Ga3InAs3Sb [Cm]
functional: DFT (PBEsol)
energy of formation: -0.2 eV per atom